First-principles data

HSE06 at r²SCAN's lattice run on monoclinic indium gallium zinc oxide (P2/m, No. 10), aluminum atom occupying a gallium lattice site, Ga and Zn ordered in rows, charge 0, Cs symmetry, local vibrational mode: the only one, mainly a stretch of O-Al (remark: its lab check passed, but had no case like this; may lie within the host's longitudinal optical band) finished: harmonic vibrational frequency = 716 cm-1
r²SCAN+rVV10 run on pristine Si(001)(2×1), gain peak (mostly the symmetric Si-H stretch of SiH2 bonded to two Ge) in the infrared difference spectrum (after less before, reacting groups only, field normal to the surface, 20 cm-1 line width) of the step SiH2(g) → SiH2* (at neighbouring atoms of two dimers in one row (bare Ge and bare Ge)), A_cell = 2.4 nm² (remark: the product may have lower forms) finished: harmonic frequency = 2154 cm-1
rev-vdW-DF2 run on amorphous SiO2 slab bearing 4.1 OH per square nanometer of surface, band of the Si-O stretch of OH bonded to Si (mixed with the bend of OH bonded to Si; the higher in wavenumber of 2 such; one mode per cell) at the reacting site after the step O-H* + SiMe3Cl → O-SiMe3* + HCl, A_cell = 1.5 nm² (remark: such values missed their lab check in r2SCAN+rVV10; one small patch, and a learned potential made the glass; the product may have lower forms) finished: harmonic frequency = 968 cm-1
rev-vdW-DF2 run on β-Si3N4(0001) functionalized with NH2 at 6.0/nm² and NH at 6.0/nm², band of the rock of SiH3 bonded to N (mixed with the skeletal bend at Si bonded to four N; the higher in wavenumber of 2 such; one mode per cell) at the reacting site after the step N-H* + SiH3(NiPr2) → N-SiH3* + HNiPr2, A_cell = 1.5 nm² (remark: such values missed their lab check in r2SCAN+rVV10; the product may have lower forms) finished: harmonic frequency = 784 cm-1
r²SCAN+rVV10 run on W(110), with half a layer of O in threefold hollows (2×1), band of the antisymmetric W-O stretch of O bonded to three W (the higher in wavenumber of 2 such; 8 modes per cell), A_cell = 1.1 nm² (remark: such values missed their lab check in r2SCAN+rVV10) finished: intensity-weighted average harmonic wavenumber = 439 cm-1
PBEsol run on otherwise H-saturated Ge(110) surface, band of the bend of GeH bonded to three Ge (4 modes per cell) at the reacting site after the step PH3(g) → PH2* + H* (at two bonded surface atoms (bare Ge and bare Ge)), A_cell = 1.4 nm² (remark: the product may have lower forms) finished: intensity-weighted average harmonic wavenumber = 538 cm-1
ωB97X-D3(BJ) run on gaseous CF3⁻, singlet, anion of: trifluoromethyl radical finished: harmonic frequency ω_1 (of 6 modes, lowest first) = 454 cm-1, harmonic frequency ω_2 (of 6 modes, lowest first) = 455 cm-1, harmonic frequency ω_3 (of 6 modes, lowest first) = 621 cm-1, harmonic frequency ω_4 (of 6 modes, lowest first) = 790 cm-1, harmonic frequency ω_5 (of 6 modes, lowest first) = 791 cm-1, harmonic frequency ω_6 (of 6 modes, lowest first) = 990 cm-1
RPBE at r²SCAN's lattice run on gallium mononitride, defect pair of hydrogen in an interstitial position and the nitrogen vacancy, charge 0, Cs symmetry, local vibrational mode: the 2nd highest of 3, a bend or wag of H across its bonds to Ga and Ga finished: harmonic vibrational frequency = 817 cm-1
PBEsol at r²SCAN's lattice run on cubic yttrium sesquioxide, hydrogen in an interstitial position, charge +1, C1 symmetry, local vibrational mode: the highest of 3, mainly a stretch of O-H (remark: rough, as the stretch pulls hard on its neighbours) finished: harmonic vibrational frequency = 3006 cm-1
HSE06 at r²SCAN's lattice run on monoclinic hafnium zirconate (Pc, No. 7), defect pair of hydrogen in an interstitial position and the oxygen vacancy, polar orthorhombic phase, Hf and Zr in alternate (001) planes, charge -3, at a 3-fold site of O, C1 symmetry, local vibrational mode: the highest of 3 finished: harmonic mode frequency ω (96-site supercell, Brillouin zone sampled at one point) = 1590 cm-1
ωB97X-D3(BJ) run on gaseous SI2, name: sulfur diiodide finished: harmonic frequency ω_1 (of 3 modes, lowest first) = 96 cm-1, harmonic frequency ω_2 (of 3 modes, lowest first) = 378 cm-1, harmonic frequency ω_3 (of 3 modes, lowest first) = 413 cm-1
ωB97X-D3(BJ) run on gaseous CI3⁺, singlet, cation of: triiodomethyl radical finished: harmonic frequency ω_1 (of 6 modes, lowest first) = 120 cm-1, harmonic frequency ω_2 (of 6 modes, lowest first) = 120 cm-1, harmonic frequency ω_3 (of 6 modes, lowest first) = 234 cm-1, harmonic frequency ω_4 (of 6 modes, lowest first) = 359 cm-1, harmonic frequency ω_5 (of 6 modes, lowest first) = 818 cm-1, harmonic frequency ω_6 (of 6 modes, lowest first) = 818 cm-1
r²SCAN+rVV10 run on hydroxylated monoclinic HfO2(-111), with 2.3 terminal OH and 2.3 bridging OH per nm², band of the O-H stretch of hydrogen-bonded OH bonded to two Hf (one mode per cell) at the reacting site before the step O-H* + SiMe3Cl → O-SiMe3* + HCl, 1.3 nm² cell (remark: such values missed their lab check in r2SCAN+rVV10) finished: harmonic frequency = 3112 cm-1, ω_harm (D in place of H) = 2270 cm-1
rev-vdW-DF2 run on clean Ru(0001), band of the twist of NH2 bonded to two Ru (one mode per cell) at the reacting site after the step NH3 → NH2* + H* (NH3 dissociates at a bond to H), A_cell = 1.0 nm² (remark: such values missed their lab check in r2SCAN+rVV10; the product may have lower forms) finished: harmonic frequency = 619 cm-1
rev-vdW-DF2 run on hydrogen-terminated Si-face 4H-SiC(0001) surface (one H on each surface Si), band of the Si-H stretch of SiH bonded to three C (5 modes per cell) at the reacting site before the step Si-H* + HfCl4 → Si-HfCl3* + HCl, A_cell = 1.0 nm² finished: intensity-weighted average harmonic wavenumber = 2119 cm-1
ωB97X-D3(BJ) run on gaseous NiHCl⁺, doublet, rearranged, cation of: chlorohydridonickel finished: harmonic frequency ω_1 (of 3 modes, lowest first) = 219 cm-1, harmonic frequency ω_2 (of 3 modes, lowest first) = 552 cm-1, harmonic frequency ω_3 (of 3 modes, lowest first) = 2921 cm-1